First-principles data

TiNbO$_{4}$ (#65)
functional: DFT-PBE
electronic DOS in a window of about ±0.2 eV centered on the Fermi energy: 0.609 states/eV per atom

lithium chloride(10$\bar{1}$0) (#186), 3.4 Å slab
functional: DFT-r2SCAN
remark: doubtful: it includes the strain energy of another functional's geometry
surface formation energy: 0.20 J/m²

lutetium(III) fluoride (#164), lutetium-site zirconium, +1.2% biaxial strain in the (0001) plane, 1/9 doping
functional: DFT-PBE
remark: doubtful
substitutional energy: 3.57 eV

NbWSi$_{4}$ (#12), neutral vacant silicon site (next to 2 Nb, 5 Si and 3 W), cell size N$_{atoms}$ = 36
functional: DFT-PBE
electronic DOS in a window of about ±0.4 eV centered on the Fermi energy: 0.358 states/eV per atom

TaNbS$_{3}$Se (#156), neutral vacant niobium site, 24-atom supercell, referenced to the pure elements
functional: DFT (LDA)
remark: doubtful: it includes the strain energy of another functional's geometry
energy of formation: 6.04 eV

TiNbSi$_{4}$ (#38)
functional: DFT-PBEsol
formation energy per atom: -0.59 eV per atom

calcium difluoride (#139), neutral vacant calcium site, biaxial ε$_{∥}$ = +1% on (001), 24 atoms/cell
functional: PBE+D4
total spin magnetic moment of the cell: 2 μB
maximum spin magnetic moment on a single atom: 0.187 μB

TaMoS4 (P-6m2), neutral Mo vacancy, 24-atom cell, from the pure elements
functional: DFT-r2SCAN
remark: doubtful: it includes the strain energy of another functional's geometry
energy of formation: 6.99 eV

Cd$_{3}$Zn$_{2}$S$_{3}$Se$_{2}$ (#8), neutral vacant cadmium site (site 1 of 3), cell size N$_{atoms}$ = 30
functional: r²SCAN+D3(BJ)
remark: doubtful: the moment doesn't fit the electron count, so bands are partly filled on this k-mesh
total spin magnetic moment of the cell: 0.844 μB
maximum spin magnetic moment on a single atom: 0.121 μB

MgZnCl$_{4}$ (#115), magnesium-site gold, site fraction 1/4
functional: rev-vdW-DF2
total spin magnetic moment of the cell: 0.998 μB
maximum spin magnetic moment on a single atom: 0.406 μB

silicon(IV) oxide(100) (#4), 13.1 Å slab
functional: DFT-PBE
valence band maximum below the vacuum level: 6.54 eV
lab value: SiO2 (amorphous): ionisation energy = 9.4 eV

Sb$_{4}$SeTe$_{5}$ (#12), 2D slab, 2-layer slab
functional: r²SCAN+D3(BJ)
electron affinity: 4.33 eV

ScMnNi$_{2}$P$_{2}$(010) (#26), 20.6 Å slab
functional: DFT-r2SCAN
electronic DOS in a window of about ±0.2 eV centered on the Fermi energy: 0.428 states/eV per atom
spin polarization near the Fermi level: 26.01 %
maximum spin magnetic moment on a single atom: 3.549 μB

PtPdSi$_{2}$ (#31)
functional: PET-OMat-S (machine-learned potential)
bulk elastic modulus: 158 GPa

HfZrSe2Te2 (P2/m), sheet, 1 layer
functional: rVV10
vacuum work function: 5.07 eV

Rb$_{5}$Sr$_{2}$Bi$_{3}$(100) (#139), 5.9 Å slab
functional: PET-OMAD-S (machine-learned potential)
surface formation energy: 0.21 J/m²

TiRuGe, (001) film, about 12 Å thick (on the ordered crystal's own axes), with Si for the outermost Ti
functional: DFT-PBEsol
average distance from each atom to its closest neighbor: 2.544 Å
z$_{max}$ − z$_{min}$ of the atomic positions: 10.10 Å
substituent–host nearest-neighbor distance in the film: 2.428 Å

TiRuO$_{4}$, film with its surfaces parallel to the (010) planes, film thickness ca. 13 Å, Miller indices {110} in the underlying tetragonal lattice, S substitution at the outermost O positions
functional: DFT-r2SCAN
remark: doubtful
vacuum work function: 5.60 eV

TiCrP(10$\bar{1}$0) (#189), 22.0 Å slab
functional: DFT (LDA)
remark: doubtful
calculated band gap E$_{g}$: 0.00 eV

TaWMo(100) (#42), 6.4 Å slab
functional: DFT-PBE
electronic DOS in a window of about ±0.2 eV centered on the Fermi energy: 1.319 states/eV per atom

MoTaS2Se2 (P3m1), P substituting for S (next to 3 Ta), 1 in 8
functional: rev-vdW-DF2
electronic DOS in a window of about ±0.4 eV centered on the Fermi energy: 0.368 states/eV per atom

TaNbN$_{2}$ (#187)
functional: DFT-PBEsol
formation energy per atom: -1.37 eV per atom

Ru$_{2}$RhCo$_{2}$(11$\bar{2}$0) (#160), 6.5 Å slab
functional: DFT-PBEsol
surface formation energy: 2.91 J/m²

GeSb2S2Te2 (R3m)
functional: DFT (LDA)
calculated band gap E$_{g}$: 0.34 eV

Ni$_{3}$PtO$_{8}$ (#164)
functional: DFT-PBE
remark: doubtful: it includes the strain energy of another functional's geometry
formation energy per atom: -0.62 eV per atom

SrPbCl$_{4}$ (#166)
functional: DFT-PBE
average volume per atom: 29.2 Å^3/atom

K$_{4}$HgP$_{2}$(11$\bar{2}$0) (#166), 8.4 Å slab
functional: DFT-r2SCAN
electron affinity: 2.14 eV

MoSeTe (#164), 2D slab, 2-layer slab
functional: DFT-PBEsol
electron effective mass m*: 0.60 m₀

FeRu$_{3}$Zn$_{2}$Ge$_{2}$ (#107)
functional: DFT-PBE
magnetic moment: 0.30 Bohr magnetons per atom

layered perovskite LiLaTiO$_{4}$(100), 9.4 Å slab
functional: DFT-r2SCAN
valence band maximum below the vacuum level: 5.16 eV

TiPdZn$_{2}$(110) (#123), 8.5 Å slab
functional: DFT-PBEsol
vacuum work function: 4.39 eV

SiGeO4 (P21)
functional: PET-OMat-S+D3(BJ) (machine-learned potential)
average volume per atom: 15.2 Å^3/atom